Computed values

1. ordered Hg0.5Zn0.5Te (P6_3mc, No. 186): PET-MAD-S 1.6 (machine-learned potential) ΔE_f -0.38 eV per atom
2. WNi (P4/mmm), -2.4% biaxial strain in the (001) plane: GGA-PBEsol (remark: without LO-TO splitting) ω_max(Γ) 249 cm⁻¹